DFT results

tetragonal ZnSnAs₂(101)/tetragonal CdSnP₂(101) heterointerface, lattice match 3 by r²SCAN+rVV10 with HSE06 band edges (remark: not checked against measurements) -> valence band discontinuity ΔEv (positive if higher in ZnSnAs₂) 0.45 eV, conduction band discontinuity ΔEc (positive if higher in ZnSnAs₂) -0.10 eV
orthorhombic OsAs₂(010)/rhombohedral In₆WO₁₂(112̄0) heterointerface by r²SCAN+rVV10 with HSE06 band edges -> valence band discontinuity ΔEv (positive if higher in OsAs₂) 1.37 eV, conduction band discontinuity ΔEc (positive if higher in OsAs₂) -1.10 eV
orthorhombic Sr₂Ge(001)/C54 RuAl₂(101) heterointerface by r²SCAN+rVV10 with HSE06 band edges -> valence band discontinuity ΔEv (positive if higher in Sr₂Ge) -0.71 eV, conduction band discontinuity ΔEc (positive if higher in Sr₂Ge) -0.52 eV
rhombohedral InGaZnO₄(112̄0)/cubic PbS(111) heterointerface by r²SCAN+rVV10 with HSE06 band edges -> valence band discontinuity ΔEv (positive if higher in InGaZnO₄) -2.40 eV